DFT results

- Co11Fe in P-62m, #189: r2SCAN meta-GGA volume 10.7 Å3/atom
- YMg2Ni in Cmcm: r2SCAN meta-GGA modulus of rigidity 29 GPa, Young's modulus of elasticity 73 GPa
- Cs9SbTe3 in Pm-3m: r²SCAN+rVV10 calculated band gap Eg 0.97 eV
- Pt2NiS6 in P-31m, #162: r²SCAN+rVV10 B0 47 GPa